Computed values

Task: estimate the LDA result for CuSnO2 (P4mm).
Answer: K0 46 GPa

Q: What does PBE+U give for KNiVF6 (Imma)?
A: The unit cell dimension a is 7.244 Å, the lattice constant b is 7.515 Å and the c-axis lattice parameter is 10.41 Å.

Q: What does GGA-PBEsol give for CuPbO2 (P4mm) (pressurized to 3 GPa)?
A: The unit cell dimension a is 3.868 Å, the ρ is 9.269 g cm⁻³, the mean distance to the closest neighbouring atom is 2.059 Å and the average Cu-site bond length (4 nearest neighbors) is 1.942 Å.

Task: estimate the SevenNet-0 (machine-learned potential) result for CsCl-type AgZn.
Answer: formation energy -0.1 eV per atom
Experimentally, AgZn (Pm-3m) has a formation enthalpy of -6.27 kJ/mol (β-brass (B2), 298 K).

Q: What does LDA give for CdAuSb (P4/nmm)?
A: The Fermi-level density of states is 0.313 states/eV per atom.

Q: What does GGA-PBEsol give for B5AlP4As2 (Cm)?
A: The ε(0) is 11.

Task: estimate the GGA-PBEsol result for alpha-Si3N4 (remark: doubtful).
Answer: harmonic mean of the directional hole effective masses 1.371 m_0

Task: estimate the r²SCAN result for Cs2CO3 (P6_3/mcm) (constrained to the Tl2CO3 lattice).
Answer: mean distance to the closest neighbouring atom 1.819 Å and average Cs-site bond length (6 nearest neighbors) 2.881 Å